{"compound": "W2SSe3", "space_group": "P3m1", "system": "P substituting for Se (site 2 of 3), 1 in 12", "method": "MACE-MPA-0 (machine-learned potential)", "remark": "doubtful: it includes the strain energy of another functional's geometry", "substitution energy E_sub [eV]": 0.97}
{"compound": "GeSi3", "space_group": "Pmma", "system": "Ga substituting for Si (site 3 of 3), 1 in 24", "method": "TPSS", "remark": "doubtful: it includes the strain energy of another functional's geometry", "substitution energy E_sub [eV]": 0.65}
{"compound": "Sn3N4", "space_group": "P31c", "system": "C substituting for N (site 4 of 4), 1 in 16", "method": "DFT-PBE", "substitution energy E_sub [eV]": 2.58}
{"compound": "GeSi5", "space_group": "P2/m", "system": "aluminum substituting for germanium (Al_Ge), substituted fraction x = 1/4", "method": "PET-OMat-S (machine-learned potential)", "substitution energy E_sub [eV]": 0.55}
{"compound": "MgCd3ZnTe5", "space_group": "Cm", "system": "chlorine substituting for tellurium (Cl_Te) (next to 1 Cd and 3 Mg), substituted fraction x = 1/15", "method": "PET-OMat-S (machine-learned potential)", "substitution energy E_sub [eV]": -0.55}
{"compound": "WMoSSe3", "space_group": "P3m1", "system": "bismuth substituting for sulfur (Bi_S), substituted fraction x = 1/4", "method": "SevenNet-l3i5 (machine-learned potential)", "remark": "doubtful: it includes the strain energy of another functional's geometry", "substitution energy E_sub [eV]": 2.12}
{"compound": "Ge3Si", "space_group": "P63mc", "system": "phosphorus substituting for silicon (P_Si), substituted fraction x = 1/8", "method": "PET-OMAD-S (machine-learned potential)", "substitution energy E_sub [eV]": 0.36}
{"compound": "HfSiO4 (hafnium(IV) silicate)", "space_group": "F-43m", "system": "boron substituting for silicon (B_Si), substituted fraction x = 1/4", "method": "DFT-PBE", "substitution energy E_sub [eV]": 4.14}
{"compound": "AgCuS (copper silver sulfide)", "space_group": "Pnma", "system": "magnesium substituting for copper (Mg_Cu), substituted fraction x = 1/8", "method": "PET-OMat-S (machine-learned potential)", "substitution energy E_sub [eV]": -1.02}
{"compound": "B6As", "space_group": "R-3m", "system": "Si substituting for B (next to 6 B), 1 in 24", "method": "RPBE+D3", "remark": "doubtful: it includes the strain energy of another functional's geometry", "substitution energy E_sub [eV]": 2.20}
{"compound": "orthorhombic osmium diboride", "space_group": "Pmmn", "system": "molybdenum substituting for osmium (Mo_Os), substituted fraction x = 1/8", "method": "DFT-PBEsol", "substitution energy E_sub [eV]": -0.93}
{"compound": "Bi2Sb4Te9", "space_group": "P1", "system": "phosphorus substituting for tellurium (P_Te) (site 3 of 9), substituted fraction x = 1/18", "method": "DFT (LDA)", "remark": "doubtful: it includes the strain energy of another functional's geometry", "substitution energy E_sub [eV]": 1.03}
{"compound": "Sc4GeTe7", "space_group": "P-3m1", "system": "antimony substituting for tellurium (Sb_Te) (site 4 of 4), substituted fraction x = 1/21", "method": "SevenNet-0 (machine-learned potential)", "remark": "doubtful: it includes the strain energy of another functional's geometry", "substitution energy E_sub [eV]": 0.92}
{"compound": "Ge11Si3", "space_group": "P1", "system": "antimony substituting for germanium (Sb_Ge) (site 6 of 11), substituted fraction x = 1/22", "method": "r2SCAN+rVV10", "remark": "doubtful", "substitution energy E_sub [eV]": 1.05}
{"compound": "In3GaO6", "space_group": "R3", "system": "nitrogen substituting for oxygen (N_O) (site 2 of 2), substituted fraction x = 1/24", "method": "DFT-PBE", "remark": "doubtful", "substitution energy E_sub [eV]": 4.86}
{"compound": "rock salt hafnium(IV) carbide", "space_group": "Fm-3m", "system": "nitrogen substituting for carbon (N_C), substituted fraction x = 1/16", "method": "DFT-PBEsol", "substitution energy E_sub [eV]": -2.41}